Calculated properties

According to HSE06, Sr$_2$FeH$_6$ in #225 has a calculated least direct gap of 3.78 eV.
At the r²SCAN level, SrAl$_2$Se$_4$ in #66 shows a calculated least direct gap of 3.76 eV.
According to HSEsol, BaTa$_2$O$_6$ in #162 has a calculated least direct gap of 6.12 eV, a density of 7.19 g/cm³ and an energy above competing phases of 12 meV/atom. Experimentally, BaTa2O6 (hexagonal, P6/mmm) has a density of 7.65 g/cm³ (experimental density). Experimentally, BaTa2O6 (tetragonal, P4/mbm) has a band gap of 3.8 eV.
According to HSE06, Co$_2$SiO$_4$ in #74 has a calculated least direct gap of 3.91 eV, a density of 5.05 g/cm³ and an energy above competing phases of 34 meV/atom. Experiment gives it a density of 5.044 g/cm³ (β, wadsleyite type, X-ray density).
At the HSE06 level, Ag$_3$SbO$_4$ in #164 shows a calculated least direct gap of 1.22 eV and a calculated band gap with spin-orbit coupling of 0.93 eV.
According to HSE06, CaAl2O4 in P21/m has a calculated least direct gap of 6.45 eV.
According to HSE06, K$_2$TeS$_4$ in #12 has a calculated least direct gap of 2.45 eV.
According to HSE06, T2-MgAl2C2 in P-3m1 has a calculated least direct gap of 3.84 eV.
According to HSE06, elpasolite Cs$_2$KInF$_6$ has a calculated least direct gap of 8.03 eV.
According to HSE06, β-FeSi$_2$ has a calculated least direct gap of 1.69 eV. In experiments on FeSi2 (Cmce), the smallest direct gap is 0.85 eV (beta, optical).
At the HSE06+D3 level, chalcopyrite CdSiSb$_2$ shows a calculated least direct gap of 1.22 eV, a density of 5.54 g/cm³ and an energy above competing phases of 105 meV/atom.
According to HSE06, bcc SF$_6$ in #229 has a calculated least direct gap of 9.08 eV.